compound & space group & case & method & remark & result & experiment \\
\hline
CoMoF6 & R-3 & - & PBEsol & not the ground state & ρ$_{calc}$ 4.045 g/cm3; avg. NN distance r$_{NN}$ 1.955 angstrom; Mo-site bond length averaged over the 6 nearest neighbours 1.947 angstrom & - \\
bismuth orthoniobate (BiNbO$_{4}$) & No. 88 & - & SevenNet-0 (machine-learned potential) & - & lowest zone-center optical phonon frequency (negative if imaginary) 59.57 cm⁻¹ & - \\
CsK4H5 & C2/m & - & sX-LDA & - & computed lowest direct bandgap 3.286 eV & - \\
Ca$_{2}$AuZn$_{2}$ & No. 71 & - & PBEsol & - & polycrystalline longitudinal sound velocity 3.725 km/s; transverse sound velocity v$_{t}$ of the polycrystalline aggregate 1.974 km/s; Θ$_{D}$ (elastic) 235.2 K & - \\
BiMoN3 & Cmcm & -1% biaxial strain in the (001) plane & HSE06 & - & computed energy gap 0.99 eV & - \\
Mn$_{3}$ZnS$_{2}$Te$_{2}$ & No. 6 & [001]–[010] shear strain: +2.4% & PBEsol+DMFT & - & largest long-lived d-shell local moment in the paramagnetic state 4.825 μB; largest instantaneous d-shell magnetic moment 4.843 μB & - \\
Nb$_{5}$VSn$_{2}$ & No. 115 & - & PET-OMAD-S (machine-learned potential) & doubtful: the cell is unstable against strain in DFT & single-crystal elastic constant C44 42.24 GPa; Poisson's ratio ν$_{H}$ in the Hill approximation 0.360; polycrystalline longitudinal sound velocity 4.954 km/s; transverse sound velocity v$_{t}$ of the polycrystalline aggregate 2.315 km/s; Θ$_{D}$ (elastic) 297.9 K & - \\
LiCuSc$_{2}$Te$_{4}$ & No. 121 & - & r2SCAN & - & direction-averaged hole mass m$_{h}$ (harmonic mean) 1.446 m_0 & - \\
CoSnSi & No. 216 & - & LDA (VWN) & - & density of states within about 0.2 eV of the Fermi energy 0.504 states/eV per atom; Fermi-surface average of v$_{F}$ 6.007 10⁵ m/s & - \\
hafnium(IV) selenide (HfSe$_{2}$) & No. 166 & under biaxial strain of -1.5% in the (0001) plane & HSE06+D3 & - & lattice constant a 3.681 angstrom; c-axis length 19.59 angstrom; ρ$_{calc}$ 7.291 g/cm3; avg. NN distance r$_{NN}$ 2.648 angstrom; shortest bond length from Se to its first coordination sphere 2.648 angstrom; longest center-to-vertex distance in the Se coordination polyhedron 2.648 angstrom & unstrained HfSe2 (P-3m1): density = 7.46 g/cm³ \\
Co$_{6}$ZnGaSi$_{4}$ & No. 191 & - & PBEsol & - & density of states within about 0.4 eV of the Fermi energy 0.801 states/eV per atom; spin polarization near the Fermi level -10.22 %; Voigt–Reuss–Hill shear modulus 105.8 GPa; isotropic Young's modulus in the Voigt–Reuss–Hill (VRH) scheme 267.2 GPa; single-crystal elastic constant C11 325.7 GPa; single-crystal elastic constant C12 121.6 GPa & - \\
InGaB$_{2}$N$_{4}$ & No. 38 & - & r2SCAN & - & lattice constant a 2.874 angstrom; unit-cell edge length b 5.810 angstrom; c-axis length 8.879 angstrom; ρ$_{calc}$ 5.872 g/cm3; avg. NN distance r$_{NN}$ 1.727 angstrom; shortest bond length from B to its first coordination sphere 1.576 angstrom & - \\
CaPbTe$_{2}$ & No. 166 & - & LDA & - & electron band mass 0.18 m_0 & - \\
K$_{2}$TlGaSe$_{6}$ & No. 8 & - & LDA & - & computed energy gap 0.17 eV & - \\
Hf$_{3}$As$_{4}$ & No. 220 & - & PET-OMat-S (machine-learned potential) & without LO-TO splitting & highest-frequency Γ mode without LO–TO splitting 197 cm⁻¹ & - \\
NaRuF6 & R-3 & -0.5% biaxial strain in the (0001) plane & r2SCANh & - & net magnetic moment μ 0.38 μB per atom & - \\